Calculated properties

Crystal & Symmetry & Functional & Result \\
\hline
KGdSiSe$_4$ & P2$_1$ & r2SCAN+rVV10 & E(VB) − E(VB−1) in the spin channel of the valence-band maximum 0.04 eV \\
FeSn(BO3)2 & P-1 & r2SCAN+U & elastic constant C$_{45}$ 12.7 GPa; elastic constant C$_{46}$ -18.0 GPa; elastic constant C$_{56}$ -2.3 GPa \\
MnRh$_2$Zn & P4/mmm & r2SCAN meta-GGA & principal EFG component V$_{zz}$ at the Zn site 0.52 ×10²¹ V/m²; η$_Q$(Zn) 0.27; Zn NQCC (absolute value) 1.54 MHz; highest NQR transition frequency for Zn 0.454 MHz \\
Y$_2$Cu$_2$O$_5$ & C2/m & r2SCAN+U & principal EFG component V$_{zz}$ at the Y site 5.26 ×10²¹ V/m²; η$_Q$(Y) 0.41; principal EFG component V$_{zz}$ at the Cu site -3.57 ×10²¹ V/m²; η$_Q$(Cu) 0.78; Cu NQCC (absolute value) 19.0 MHz; highest NQR transition frequency for Cu 10.4 MHz \\
TmTiGe & P4/nmm & r2SCAN meta-GGA & G 62.8 GPa; tensile modulus 155 GPa; transverse contraction ratio 0.24; density 7.90 g/cc; incompressibility K 97.8 GPa; elastic anisotropy (universal index) 0.67 \\
Mn$_6$Ga$_2$C & P4/mmm & r2SCAN meta-GGA & principal EFG component V$_{zz}$ at the Ga site 0.59 ×10²¹ V/m²; η$_Q$(Ga) 0.00; Ga NQCC (absolute value) 2.42 MHz; highest NQR transition frequency for Ga 1.21 MHz; principal EFG component V$_{zz}$ at the C site 0.20 ×10²¹ V/m²; η$_Q$(C) 0.00 \\
Fe$_{21}$O$_{23}$ & P1 & r2SCAN+U & B/G 2.47; speed of sound (longitudinal) 6.68 km s⁻¹; transverse elastic wave velocity v$_t$ 3.42 km s⁻¹; average acoustic velocity 3.84 km s⁻¹; Debye temperature T$_D$ 522 K; theoretical minimum κ$_L$ 1.6 W/mK \\
PdRe$_2$O$_8$ & P$\bar{3}$ & r2SCAN+rVV10 & volume magnetization μ$_{0M}$ 0.13 T \\
Rb$_2$KIrF$_6$ & C2/m & HSE06 hybrid DFT & calculated direct gap E$_g$^dir 4.78 eV; calculated fundamental gap including spin–orbit effects 4.41 eV; calculated direct band gap with SOC 4.46 eV \\
Ba$_2$AgAl$_7$ & P$\bar{4}$m2 & r2SCAN meta-GGA & unscreened Drude plasma energy 3.61 eV; minimum unscreened ħω_p over polarizations 2.41 eV; lowest plasmon frequency 11.82 eV; opaque-surface solar absorptance α$_{sol}$ 41 %; T$_{vis}$ of a 10 nm film 17 %; spectral width of the hyperbolic regime 0.00 eV \\
CeFe4B4 & P42/n & r2SCAN meta-GGA & total magnetic moment per atom 0.00 μ_B/atom \\
LaNi6Ge4 & P-6m2 & r2SCAN meta-GGA & Ge 4s electron count per atom (filled states) 1.4; occupied Ge 4s band centre relative to E$_F$ -9.44 eV; Ge 4p electron count per atom (filled states) 3.0; occupied Ge 4p band centre relative to E$_F$ -4.07 eV \\